Computed values

Ti2TaW5 (C2/m); EAM (force field) (remark: without LO-TO splitting); highest optical phonon frequency at Γ 291 cm^-1
CsSrAlI6 (P312, no. 149); DFT-PBEsol; calculated lowest direct band-gap energy E_dir 2.519 eV
NbIrTiAl (F-43m); MS2 (remark: not the ground state); magnetization M 0.69 μB per atom
Na2LaBiS4 (P2/m), +1.5% uniaxial strain along [100], other dimensions held; DFT-PBEsol; energy relative to the unstrained structure 0.947 meV per atom; σ_uniaxial (tensile > 0) 0.822 GPa
HfVPtS6 (P3m1, no. 156), on the lattice of HfNbPtS6; OFR2; near-Fermi-level density of states (DOS, window half-width ≈ 0.2 eV) 0.296 states/eV per atom; DOS spin polarization near EF 74.73 %; largest on-site spin moment 1.226 Bohr magnetons
ZnScGaSe3Te (P1, no. 1); DFT-r2SCAN; crystallographic density Dx 4.577 g/cm3; average nearest-neighbour interatomic distance 2.479 Å; lattice parameter a 5.908 Å; b-axis lattice constant 6.045 Å; c lattice constant 6.886 Å; ⟨dNN⟩ (Sc site, 4-fold coordination) 2.639 Å
Nb3Au2 (I4/mmm), +3% uniaxial strain along [100], other dimensions held; DFT-PBEsol (remark: without LO-TO splitting); highest optical phonon frequency at Γ 238 cm^-1
InGa2AlSb2As2 (Cm, no. 8); DFT-HSE06; calculated lowest direct band-gap energy E_dir 0.869 eV
WRu3Al2 (P4/mmm, no. 123), +2% biaxial strain in the (100) plane; PBEsol+DMFT; calculated VBM–CBM gap 0.00 eV
Li2SrPbAs2 (P-3m1), on the lattice of Li2SrPbSb2; DFT-PBEsol; threshold energy for strong absorption (10 per micrometer) 0.937 eV; optical reflectivity at a wavelength of 589 nm 62.96 %; index of refraction n for 589 nm light 3.959; 589 nm extinction coefficient 4.262; index of refraction n for 193 nm light 0.993; 193 nm extinction coefficient 1.914
YAlSbAsO8 (I-4m2, no. 119); TASK; conduction-band effective mass 0.51 m₀
IrRh (Pmmn, no. 59); DFT-HSE06; E_f -0.03 eV per atom